Task: estimate the r2SCAN result for a neutral silver monovacancy (4-fold site) in SrAg$_5$Se$_4$ in Immm (30-atom supercell, elemental reference states) (remark: doubtful: it includes the strain energy of another functional's geometry).
Answer: formation energy 0.66 eV

Task: estimate the LDA result for a neutral platinum antisite on the titanium site (10-fold site) in Ti$_2$PtNiSi$_2$ in R3m (24-atom supercell, elemental reference states) (remark: doubtful: it includes the strain energy of another functional's geometry).
Answer: formation energy 3.51 eV

Q: What does PBEsol give for the neutral copper self-interstitial in HfCu$_2$Al in P6$_3$/mmc (32-atom supercell, elemental reference states)?
A: The formation energy is 0.25 eV.

Q: What does r2SCAN give for the neutral oxygen interstitial in Y$_5$Ag$_2$In in I4/mcm (32-atom supercell, elemental reference states)?
A: The formation energy is -6.63 eV.

Q: What does r2SCAN give for a neutral silicon antisite on the germanium site (next to 4 Si) in Ge$_4$Si$_9$C in Cm (28-atom supercell, elemental reference states) (remark: doubtful: it includes the strain energy of another functional's geometry)?
A: The formation energy is -0.05 eV.

Q: What does PET-OMat-S (machine-learned potential) give for a neutral Cu vacancy in CaAgCu4 in F-43m (24-atom cell, from the pure elements)?
A: The formation energy is 0.79 eV.

Q: What does N12 give for a neutral scandium monovacancy in Sc$_3$PtZn$_3$Si$_2$ in P31m (27-atom supercell, elemental reference states)?
A: The formation energy is 4.43 eV.

Q: What does PBEsol give for a neutral arsenic antisite on the scandium site (5-fold site) in Sc$_{10}$As$_3$Se$_3$ in P$\bar{6}$2m (32-atom supercell, elemental reference states)?
A: The formation energy is 0.31 eV.

Q: What does SevenNet-l3i5 (machine-learned potential) give for a neutral silicon monovacancy in Ge$_3$Si$_2$C in I$\bar{4}$m2 (54-atom supercell, elemental reference states) (remark: doubtful: it relaxed to a cell whose proportions differ from the given one's by over 8%)?
A: The formation energy is 0.34 eV.

Task: estimate the LDA result for a neutral Mg vacancy (site 3 of 3) in Mg5In4Ga in P4/mmm (40-atom cell, from the pure elements) (remark: doubtful: it includes the strain energy of another functional's geometry).
Answer: formation energy 0.68 eV

Task: estimate the PBEsol result for a neutral titanium monovacancy in Ti$_2$WCu in P4/mmm (32-atom supercell, elemental reference states).
Answer: formation energy 3.32 eV

Q: What does HSE06 give for a neutral titanium monovacancy (next to 1 C, 2 N and 3 O) in Ti$_6$CN$_2$O$_3$ in P$\bar{1}$ (36-atom supercell, elemental reference states) (remark: doubtful: it includes the strain energy of another functional's geometry)?
A: The formation energy is 1.43 eV.

Task: estimate the LDA result for a neutral tin monovacancy in SnGe$_5$ in Pmm2 (Sn-rich environment, 24 atoms per supercell).
Answer: formation energy 2.38 eV

Q: What does r2SCAN give for a neutral nickel monovacancy in Co$_5$Ni in P$\bar{6}$2m (Ni-rich environment, 36 atoms per supercell) (remark: doubtful: it includes the strain energy of another functional's geometry)?
A: The formation energy is 1.68 eV.

Task: estimate the PBEsol result for a neutral iridium monovacancy (site 3 of 3) in Ta$_3$Ir$_5$ in Cmmm (Ir-rich environment, 32 atoms per supercell).
Answer: formation energy 2.98 eV

Q: What does PBEsol give for a neutral Pd interstitial in Rb2PdSe2 in Immm (35-atom cell, from the pure elements)?
A: The formation energy is 1.41 eV.

Task: estimate the r2SCAN result for a neutral cobalt monovacancy in YHfCo$_4$ in F$\bar{4}$3m (24-atom supercell, elemental reference states).
Answer: formation energy 2.12 eV

Q: What does HSE06 give for a neutral tungsten monovacancy in TiWPt$_2$Si$_4$ in P4/mmm (32-atom supercell, elemental reference states) (remark: doubtful: it includes the strain energy of another functional's geometry)?
A: The formation energy is 1.06 eV.

Q: What does WC give for a neutral phosphorus monovacancy (site 3 of 6) in Ta$_3$Nb$_5$P$_8$ in Amm2 (32-atom supercell, elemental reference states) (remark: doubtful: it includes the strain energy of another functional's geometry)?
A: The formation energy is 4.49 eV.

Task: estimate the PBEsol result for a neutral Sb-on-Al antisite in InAlSb2 in P-4m2 (32-atom cell, from the pure elements).
Answer: formation energy 1.60 eV

Task: estimate the PBEsol result for a neutral Al-on-Ga antisite (next to 1 Al, 8 Ga and 3 Y) in YGa4Al in Pmma (48-atom cell, from the pure elements).
Answer: formation energy 0.12 eV

Task: estimate the r2SCAN result for a neutral Te vacancy in CuHg2GaTe4 in I-4 (32-atom cell, from the pure elements) (remark: doubtful).
Answer: formation energy 1.78 eV

Task: estimate the r2SCAN result for a neutral phosphorus antisite on the gallium site (site 1 of 5) in Ga$_5$AlNP$_5$ in Pm (24-atom supercell, elemental reference states).
Answer: formation energy 2.80 eV

Task: estimate the r2SCAN+D3(BJ)-ATM result for a neutral O vacancy in La4Cu4O4SSe3 in P4mm (32-atom cell, from the pure elements).
Answer: formation energy 6.65 eV

Task: estimate the MACE-MPA-0 (machine-learned potential) result for a neutral cobalt monovacancy in Ba$_2$CoAgN in P4/mmm (30-atom supercell, elemental reference states).
Answer: formation energy 0.92 eV

Task: estimate the PBEsol result for a neutral osmium monovacancy in OsGa$_2$ in Fddd (Ga-rich environment, 36 atoms per supercell).
Answer: formation energy 1.20 eV

Task: estimate the MACE-MPA-0 (machine-learned potential) result for a neutral zinc monovacancy in Pd$_9$AgZn$_2$ in P4/mmm (48-atom supercell, elemental reference states).
Answer: formation energy 2.40 eV

Q: What does mBEEF give for a neutral magnesium antisite on the palladium site (site 1 of 3) in Mg$_2$Pd$_3$Sn$_2$ in R3m (28-atom supercell, elemental reference states) (remark: doubtful: it includes the strain energy of another functional's geometry)?
A: The formation energy is 2.11 eV.

Task: estimate the r2SCAN+SOC result for a neutral tin monovacancy (4-fold site) in Sr$_2$Ir$_4$ZnSn$_3$ in P$\bar{4}$m2 (30-atom supercell, elemental reference states) (remark: doubtful: it includes the strain energy of another functional's geometry).
Answer: formation energy 2.55 eV

Q: What does HSE06 give for a neutral sulfur monovacancy (site 2 of 3) in Ti$_3$InS$_6$ in P$\bar{3}$m1 (30-atom supercell, elemental reference states) (remark: doubtful: it includes the strain energy of another functional's geometry)?
A: The formation energy is 2.43 eV.

Task: estimate the PET-OMat-S (machine-learned potential) result for a neutral yttrium antisite on the zinc site in YInZnS$_3$ in Cmcm (36-atom supercell, elemental reference states) (remark: doubtful: the cell's symmetry or starting geometry may have kept it from a lower structure).
Answer: formation energy -1.03 eV

Q: What does HSE06 give for a neutral molybdenum antisite on the cobalt site (next to 6 Co, 1 Mo, 2 Ni and 3 Ti) in Ti$_2$MoCo$_6$Ni$_3$ in R3m (36-atom supercell, elemental reference states) (remark: doubtful: it includes the strain energy of another functional's geometry)?
A: The formation energy is 1.02 eV.